Q: What does r2SCAN give for Pb2Cu(AsO4)2 in C2/m, no. 12?
A: The net magnetic moment μ is 0.00 Bohr magnetons per atom.

Q: What does r2SCAN give for PtCu5Au2 in I4/mmm, no. 139?
A: The N(EF) is 0.27 per eV per atom.

Q: What does r2SCAN+rVV10 give for La3PtNTe in P21/m, no. 11?
A: The N(EF) is 0.28 per eV per atom.

Task: estimate the r2SCAN+rVV10 shifted to the HSE06 gap result for Ba2PaAs3 in C2/m.
Answer: theoretical onset–gap separation (E_onset − E_gap) 0.11 eV, direct optical absorption onset E_onset at 10 μm⁻¹ 1.46 eV, 589 nm absorption coefficient due to k-conserving transitions 36 per μm and theoretical maximum power conversion efficiency of a 0.5 μm thick solar cell from direct absorption 29.2 %

Q: What does r2SCAN give for Ti6Mn5Si in Pmmn?
A: The E_form is -0.22 eV/atom.

Q: What does r2SCAN give for Ca2Ni4ZnP3 in P-4m2, no. 115?
A: The spectral reflectance R(λ) at 450 nm is 42 %, the spectral reflectance R(λ) at 550 nm is 55 %, the spectral reflectance R(λ) at 633 nm is 54 % and the spectral reflectance R(λ) at 650 nm is 55 %.

Task: estimate the r2SCAN result for ScZr2Sn in Cmcm, no. 63.
Answer: N(EF) 0.43 per eV per atom

Q: What does r2SCAN give for antimony-121 Mössbauer spectra of Mg8In2Sb in C2/m, no. 12?
A: The Sb IS vs. InSb is -0.97 mm/s, the quadrupole coupling eQV_zz at the Sb site is -1.67 mm/s, the electric field gradient Vzz at Sb is 3.81 ×10²¹ V/m² and the η of the EFG at Sb is 0.36.

Task: estimate the r2SCAN result for Pt2NiGa in I4/mmm, no. 139.
Answer: shortest Pt–Ga bond length 2.65 Å and shortest Pt–Ni bond length 2.65 Å

Q: What does r2SCAN give for Cs2Tl3Pb in C2/c, no. 15?
A: The Cs 5p orbital occupancy per atom is 5.9, the mean energy of the filled cesium 5p states measured from the Fermi level is -10.31 eV, the Tl 6s orbital occupancy per atom is 1.6, the mean energy of the filled thallium 6s states measured from the Fermi level is -5.83 eV, the Tl 6p orbital occupancy per atom is 1.8 and the mean energy of the filled thallium 6p states measured from the Fermi level is -2.17 eV.

Q: What does r2SCAN give for ScCu2Zn in Fm-3m, no. 225?
A: The plasma energy ħω_p is 5.72 eV, the rms Fermi velocity ⟨v_F²⟩^(1/2) is 5.62 ×10⁵ m/s and the ρλ is 9.05 ×10⁻¹⁶ Ω m².

Q: What does r2SCAN+SOC give for ordered Cs1.5Na0.5CO3 in P-3m1, no. 164?
A: The valence-band spin-splitting energy is 0.00 meV, the k-linear spin-splitting coefficient of the valence band is 0.00 eV Å, the conduction-band spin splitting is 0.00 meV and the conduction-band spin-splitting coefficient α is 0.00 eV Å.

Q: What does r2SCAN give for MnPt5Bi in P4/mmm?
A: The net magnetic moment μ is 0.68 Bohr magnetons per atom.

Task: estimate the HSE06 result for C36H29N3O8 in P1, no. 1.
Answer: theoretical energy band gap 2.24 eV

Q: What does r2SCAN give for CeTiO4 in P2/c, no. 13?
A: The r2SCAN band gap without spin-orbit coupling is 1.88 eV.

Q: What does r2SCAN give for V8WMo4 in Cm?
A: The average volume per atom is 14.2 Å3/atom.